Simulation summary

crystal	space group	case	method	remark	result
the reactant complex of the gas-phase protolysis MoBr4 + HN(CH3)2 → Mo(N(CH3)2)Br3 + HBr	-	triplet	PW6B95-D3(BJ)//ωB97X-D3(BJ)	not checked against measurements	H_rel (298 K, separated reactants as zero) -106.4 kJ/mol
amorphous InGaZnO_x (In/Ga/Zn molar ratio 2/1/3)	-	Zn atom (bonded to 4 O at 1.99 to 2.06 Å), defect-free quenched configuration #5	HSE06 on r2SCAN geometries	such values missed their lab check; a learned potential made the glass	⁶⁷Zn NQCC (C_Q) 5.3 MHz
hydroxylated α-Al2O3(0001), with 15.3 bridging OH per nm²	-	ordered monolayer of the silanetriol C11H24O3Si (O-H* + R-Si(OH)3 → O-Si(OH)2R* + H2O, R = undec-10-enyl)	r2SCAN+rVV10 on rev-vdW-DF2 geometries	this kind of calculation missed its lab check; the silanes aren't cross-linked	grafting density that minimizes the energy per molecule (candidates 3.41 and 5.11) 3.41 molecules/nm²
a-InZnO (In:Zn = 1:3)	-	Zn atom (bonded to 3 O and 1 H; to 4 O without the defect; 1.68 Å from the defect) at interstitial H (charge -1; as H on metal; nearest metals Zn at 1.6 Å, Zn at 1.7 Å, Zn at 2.7 Å, In at 2.9 Å and Zn at 3.2 Å)	r2SCAN	such values missed their lab check; a learned potential made the glass; usually not the lowest form at this charge; includes a lasting rearrangement of the glass	⁶⁷Zn NQCC (C_Q) 50.5 MHz; asymmetry parameter of the nuclear quadrupole interaction 0.03
beta-Ga2O3	-	complex of carbon on the oxygen site and magnesium on the gallium site (C_O–Mg_Ga), defect charge 0, electron spin 1/2, O site with 3 O–Ga bonds averaging 1.91 Å and Ga site with 6 Ga–O bonds averaging 2.00 Å, symmetry approx. C1	HSE06	-	total spin population on the C atoms 0.71 electrons; total spin population on the Ga atoms 0.04 electrons; total spin population on the Mg atoms 0.03 electrons; total spin population on the O atoms 0.22 electrons
a-InZnO (In:Zn = 1:1)	-	metal with a share of the trapped electrons at an O vacancy (charge 0)	LAK ΔSCF on r2SCAN geometries	not checked against measurements; a learned potential made the glass; some sites may ionize in a larger cell; some sites aren't minima in HSE06; some sites include a lasting rearrangement of the glass	average In 3d chemical shift for indium bonded to 5 O (6 sites, relative to the mean indium binding energy in the defect-free film) -0.28 eV
Si (Fd-3m) doped with 0.781 at.% substitutional Ti (3.9×10²⁰ cm⁻³)	-	neutral dopants arranged periodically, cell fixed to the undoped r2SCAN cell	r2SCAN	not checked against measurements	theoretical ΔEg from dopant-induced strain only 0.006 eV
surface reaction CH3CHCH2_ads → CH2CHCH2_ads + H_ads on TiN(100), N/Ti termination	-	-	optB88-vdW//rev-vdW-DF2	the same calculation in rev-vdW-DF2 missed its lab check	activation barrier relative to the adsorbed reactant 1.17 eV; ETS − E(gas-phase reactant) 0.55 eV
a-InGaO (In:Ga = 1:5)	-	In atom (with a share of the trapped electrons; neighbours O at 2.10, 2.19, 2.23 and 2.28 Å; nearest metal Ga at 2.62 Å; 4.56 Å from the defect) at interstitial H (charge -1; as a hydroxyl; nearest metals Ga at 2.5 Å, Ga at 2.5 Å, Ga at 2.6 Å, Ga at 2.6 Å and Ga at 3.0 Å)	r2SCAN	such values missed their lab check, which had only other elements; a learned potential made the glass; metals trap two of the electrons, and in HSE06 such forms are almost never as stable as charge +1	C_Q (e²qQ/h) of ¹¹⁵In 336 MHz; asymmetry parameter of the nuclear quadrupole interaction 0.32
cubic CaF2	Fm-3m, no. 225	calcium vacancy (V_Ca), net magnetization 1 μB (q = -1), 0 μB (q = -2)	r2SCAN	this method missed its lab check	ε(2-/-) − Ev 0.89 eV; Ec − ε(2-/-) 7.14 eV
Ru(Me-amd)(CO) adsorbed on Al/Ru-terminated RuAl(110)	-	Me-amd: N,N'-dimethylacetamidinate	r2SCAN+rVV10//rev-vdW-DF2	the same calculation in rev-vdW-DF2 missed its lab check; the slab's lower magnetic state isn't used	formation energy relative to Ru(s), CH4(g), NH3(g), H2O(g) and H2(g) 5.36 eV
Zn2SnO4 (P4122) doped with 1.5×10^21 cm^-3 Hf on Sn sites (12.5% substitution)	-	neutral dopants arranged periodically, cell fixed to the undoped r2SCAN cell	r2SCAN	not checked against measurements	direction-averaged linear strain of the lattice at zero stress 0.025 %; lattice strain parallel to c on releasing the cell constraint -0.017 %; relative change in lattice parameter perpendicular to c at zero stress 0.046 %; dopant-induced linear strain normalized to dopant density 0.16 Å3; theoretical ΔEg from dopant-induced strain only -0.002 eV
amorphous Ta2O5 between TiN(001) electrodes with 5.2 more O per nm²	-	Ti atom (bonded to 5 N at 1.99 to 2.16 Å; 2.2 Å from the defect's centre; in the electrode's outer plane) at C on O's site (in the electrode's outer plane) in a stack	LAK ΔSCF on r2SCAN geometries	atoms' shifts narrowly missed their lab check; one small model of the interface; includes a wider rearrangement of the stack; atoms move off their sites	Ti 2p3/2 CEBE (zero at EF, scale calibrated to one measured line) 455.48 eV; Ti 2p binding energy shift with respect to the average peak position within the electrode without the defect 0.56 eV
adsorbate-free Rh(111)	-	adsorbed product of the step OMe* → O* + CH3* (earlier: OMe is adsorbed alone), surface coverage 1.01 nm⁻²	r2SCAN on r2SCAN+rVV10 geometries	the product may have lower forms	WF after adsorption 5.00 eV
zincblende GaAs	-	oxygen on the arsenic site (O_As), charge +1, C3v symmetry, local vibrational mode: the highest of 2, 2-fold degenerate	r2SCAN	-	fraction of the mode's kinetic energy localized on the defect's O atom 0.92; fraction of the mode's kinetic energy on a Ga atom 2.02 Å from the defect's O atom (largest fraction among 3 such atoms) 0.02; fraction of the mode's kinetic energy on a Ga atom 2.02 Å from the defect's O atom (2nd largest fraction among 3 such atoms) 0.02; fraction of the mode's kinetic energy on a Ga atom 2.02 Å from the defect's O atom (3rd largest fraction among 3 such atoms) 0.02
a-GaZnO (Ga:Zn = 1:5)	-	O atom (bonded to 1 Ga and 2 Zn; 3.76 Å from the defect) at interstitial H (charge +1; as a hydroxyl; nearest metals Zn at 2.5 Å, Zn at 2.5 Å, Ga at 2.7 Å, Zn at 2.9 Å and Zn at 3.3 Å)	LAK on r2SCAN geometries	such values missed their lab check; a learned potential made the glass	nuclear quadrupole coupling constant C_Q of ¹⁷O 4.18 MHz
initially unpassivated 4H-SiC(11-20) with 14.9 nm⁻² adsorbed O	-	reaction H2O(g) → O(surface) + H2(g), in-plane supercell area: 1.07 nm2	RPBE//r2SCAN+rVV10	r2SCAN+rVV10 missed its lab check on metals; a lower structure may exist; a rebuilt layer, which a real surface needn't reach	average ΔE of reaction over the coverage range from zero to the present coverage -1.03 eV
gaseous BI2	-	name: boron diiodide	binary-encounter-Bethe (BEB) theory on G0W0 levels//ωB97X-D3(BJ)	not checked against measurements	total electron-impact ionization cross section at 70 eV 12.7 Å²; total electron-impact ionization cross section at 100 eV 11.6 Å²; total electron-impact ionization cross section at 200 eV 8.36 Å²; total electron-impact ionization cross section at 500 eV 4.56 Å²; total electron-impact ionization cross section at 1000 eV 2.68 Å²
alpha-cristobalite SiO2 (101) surface carrying 4.9 × 10¹⁴ single silanols/cm²	-	band of the O-H stretch of weakly hydrogen-bonded OH bonded to Si (one mode per cell) at the reacting site after the step O-H* + SiMe3(NC4H8) → O-SiMe2(NC4H8)* + CH4, slab model with a cell area of 1.6 nm²	PBEsol	not checked against measurements; the product may have lower forms; rough, from few k-points	in-plane infrared intensity Ix + Iy per cell 450 km/mol
Al diffusion along the Σ3 (110) twist grain boundary in bcc Mo	-	-	PBEsol	the same calculation in r2SCAN missed its lab check	migration energy of the substitutional aluminum–molybdenum vacancy complex along [1-12] 1.28 eV; migration energy of the substitutional aluminum–molybdenum vacancy complex along [1-1-1] 1.09 eV
vapor-phase conversion of RuH3Cl and SiH4 into RuH4 and SiH3Cl by exchange of ligands	-	-	r2SCAN-D4//ωB97X-D3(BJ)	not checked against measurements; a species has a lower, rearranged form; a species is a high-lying singlet, not what would really form	molar reaction enthalpy ΔrH at T = 298 K -18.4 kJ/mol
hydroxyl-covered hexagonal La2O3(0001) bearing 10.0 OH groups per square nanometer	-	F atom (in F5W; bonded to W; F-W 1.90 Å; one of 2 alike) of the adsorbed product of the step O-H* + WF6 → O-WF5* + HF, surface coverage 0.83 nm⁻²	HSE06 ΔSCF on r2SCAN+rVV10 geometries	its lab check passed, but had no case like this; one of several forms of this termination; the surface is metastable, as it has a lower form; the product may have lower forms; a little less sure, as it converged slowly	BE(F 1s) relative to E_vac of the surface prior to adsorption (single-line experimental calibration) 687.70 eV
WOF4 + SiH3N(CH3)2 → WO(N(CH3)2)F3 + SiH3F (ligand exchange, gas phase)	-	-	CCSD(T)//ωB97X-D3(BJ)	not checked against measurements	molar reaction enthalpy ΔrH at T = 298 K -65.2 kJ/mol
reaction Al(iPr-amd)Cl2* → AlCl2* + iPr-amd* on Al-terminated Ni2Al3(10-11)	-	iPr-amd: N,N'-diisopropylacetamidinate	RPBE//rev-vdW-DF2	the reactant is unbound in this method, so this means little	activation barrier relative to the adsorbed reactant 0.43 eV